Calculated properties

When the band of the bend of CH bonded to two C and Ru (the 5th highest in wavenumber of 6 such; 7 modes per cell) at the reacting site after the step Ru(EtCp)2 → C14H17Ru* + H* (Ru(EtCp)2 dissociates at a C-H bond of an ethyl's CH3) on Ir(111), with a quarter layer of O in fcc hollows (2×2) (1.0 nm² cell) is calculated with r2SCAN+rVV10 (remark: such values missed their lab check in r2SCAN+rVV10; the product may have lower forms), the intensity-weighted mean harmonic frequency is 863 cm-1 and the ω<sub>harm</sub> (D in place of H) is 673 cm-1. We ran GGA-PBEsol on the band of the umbrella of CH3 bonded to Si (3 modes per cell) at the reacting site before the step O-SiMe3* + SiH2Cl2 → O-SiH2Cl* + SiMe3Cl (earlier: SiMe3(NMe2) binds at O-H and loses NMe2 as HNMe2) on α-cristobalite SiO2(101) with 4.9 single silanols per nm² (1.6 nm² cell) (remark: such values missed their lab check in r2SCAN+rVV10) and found that its intensity-weighted mean harmonic frequency is 1216 cm-1. We ran r2SCAN+rVV10 on the band of the O-H stretch of hydrogen-bonded OH bonded to two Al (the lower in wavenumber of 2 such; one mode per cell) at the reacting site before the step O-H* + HfCl4 → O-HfCl3* + HCl on a-Al<sub>2</sub>O<sub>3</sub> terminated by OH at an areal density of 7.2 nm⁻² (1.1 nm² cell) (remark: such values missed their lab check in r2SCAN+rVV10; one small patch, and a learned potential made the glass; other bonds also changed, which the equation doesn't show) and found that its harm. freq. is 3431 cm-1 and its ω<sub>harm</sub> (D in place of H) is 2502 cm-1. We ran GGA-PBEsol on the band of the Si-H stretch of SiH bonded to three Si (4 modes per cell) at the reacting site after the step Si-H* + MoOCl4 → Si-MoOCl3* + HCl on Si(100)-(2×1), with one H on each dimer atom (1.2 nm² cell) (remark: the product may have lower forms) and found that its intensity-weighted mean harmonic frequency is 2110 cm-1.